{"formula": "trigonal PtZr2S6", "sg": "P-31m, #162", "case": "(0001) in-plane biaxial strain of +2%", "xc": "mBJ", "optical absorption threshold at 10 per micron [eV]": 2.082, "R at 589 nm [%]": 39.08, "real refractive index (589 nm)": 4.256, "extinction coefficient κ (λ = 589 nm)": 0.564, "real refractive index (193 nm)": 1.706, "extinction coefficient κ (λ = 193 nm)": 1.578}
{"formula": "As7PS12", "sg": "Pm", "case": "on the lattice of Sb7PS12", "xc": "rev-vdW-DF2", "hole effective mass mh* harmonically averaged over directions [m0]": 1.637}
{"formula": "monoclinic TaPtS2Se2", "sg": "C2/m, #12", "case": "keeping the HfTaS2Se2 lattice", "xc": "TM", "mean density of states in a window of roughly ±0.2 eV centred on EF [states/eV per atom]": 0.586}
{"formula": "Ga2B2P3Sb", "sg": "R3m", "xc": "PBEsol", "remark": "doubtful", "electron effective mass m* [m0]": 0.36}
{"formula": "tetragonal CdPbSe2", "sg": "P4/mmm, #123", "xc": "r2SCAN", "formation enthalpy [eV per atom]": -0.26}
{"formula": "hexagonal LuI3", "sg": "P63/m, #176", "xc": "PBEsol+D3(BJ)", "hole effective mass mh* harmonically averaged over directions [m0]": 0.454}
{"formula": "trigonal AuNaKFrTe2", "sg": "P3m1, #156", "xc": "PET-MAD-S 1.6 (machine-learned potential)", "lowest optical-branch frequency at the BZ center (negative for an imaginary mode) [cm⁻¹]": 25.41}
{"formula": "tetragonal Ru2V2Ti2ZrHf", "sg": "P-4m2, #115", "xc": "PBEsol", "remark": "not the ground state", "mean density of states in a window of roughly ±0.2 eV centred on EF [states/eV per atom]": 1.202, "spin polarisation near the Fermi level [%]": -33.27, "VRH shear modulus G [GPa]": 64.31, "modulus of elasticity (Hill average) [GPa]": 168.8, "elastic stiffness constant C11 [GPa]": 233.2, "elastic stiffness constant C12 [GPa]": 118.0}
{"formula": "CdO", "sg": "Pm-3m", "case": "at 6 GPa", "xc": "LDA", "theoretical band gap [eV]": 0.00, "expt.": "CdO (Fm-3m) at ambient pressure: optical gap 2.5 eV"}
{"formula": "IrCoCu2Al6", "sg": "P3m1", "xc": "PBEsol", "cell volume per atom [Å3/atom]": 14.5}
{"formula": "tetragonal Co4WTi5", "sg": "P4/mmm, #123", "case": "P = 2.5 GPa", "xc": "PBEsol", "mean density of states in a window of roughly ±0.2 eV centred on EF [states/eV per atom]": 1.012}
{"formula": "rhombohedral Al3Ga3InSb7", "sg": "R3m, #160", "xc": "PET-OMat-S+D3(BJ) (machine-learned potential)", "lowest optical-branch frequency at the BZ center (negative for an imaginary mode) [cm⁻¹]": 24.16}